Computed values

With DFT-r2SCAN, we obtain for Heusler Co₂FeGe (space group Fm3̄m) a ρ of 8.82 g/cm³, a signed distance to the hull of all other phases (positive above) of -23 meV/atom, a cohesive energy of the solid of 4.70 eV per atom and a total DOS at the Fermi energy of 0.15 per eV per atom.
With DFT-r2SCAN, we obtain for Cd₃AsI₃ (space group Amm2) a ρ of 4.94 g/cm³, a signed distance to the hull of all other phases (positive above) of 6 meV/atom and a cohesive energy of the solid of 1.95 eV per atom.
Calculations on KAg3O2 (space group Cmme) with DFT-r2SCAN yield a ρ of 5.01 g/cm³, a signed distance to the hull of all other phases (positive above) of 42 meV/atom and a cohesive energy of the solid of 3.01 eV per atom.
With DFT-r2SCAN, we obtain for Ta₂NiP (space group Amm2) a ρ of 13.16 g/cm³, a cohesive energy of the solid of 6.72 eV per atom and a total DOS at the Fermi energy of 0.391 per eV per atom.
With r2SCAN+U, we obtain for HeCoF₃ (space group P6̄) a ρ of 3.28 g/cm³ and a signed distance to the hull of all other phases (positive above) of 37 meV/atom.
With DFT-r2SCAN, we obtain for La₂HfTiO₆ (space group P2₁/c) a ρ of 7.42 g/cm³, a signed distance to the hull of all other phases (positive above) of 75 meV/atom and a cohesive energy of the solid of 7.13 eV per atom.
Calculations on TiVO₄ (space group Pca2₁) with r2SCAN+U yield a ρ of 4.96 g/cm³ and a signed distance to the hull of all other phases (positive above) of 111 meV/atom.
Calculations on BaCu₂ThSe₄ (space group C2/m) with r2SCAN+rVV10 yield a ρ of 6.49 g/cm³, a signed distance to the hull of all other phases (positive above) of 22 meV/atom and a cohesive energy of the solid of 4.91 eV per atom.
Calculations on LuAuO₂ (space group P6₃/mmc) with DFT-PBE yield a ρ of 10.43 g/cm³, a signed distance to the hull of all other phases (positive above) of 40 meV/atom and a cohesive energy of the solid of 5.56 eV per atom.
With r2SCAN+U+rVV10, we obtain for FeTiO₃ (iron titanium trioxide) (space group P1̄) a ρ of 4.79 g/cm³ and a signed distance to the hull of all other phases (positive above) of -27 meV/atom. In experiments on FeTiO3 (ilmenite, R-3), the density is 4.79 g/cm³.
Calculations on YNi₃As₂ (space group C2/m) with DFT-r2SCAN yield a ρ of 7.81 g/cm³, a cohesive energy of the solid of 4.73 eV per atom and a total DOS at the Fermi energy of 0.48 per eV per atom.
With r2SCAN+D4, we obtain for N₂S₃O₂ (space group C2/c) a ρ of 2.16 g/cm³ and a signed distance to the hull of all other phases (positive above) of 313 meV/atom.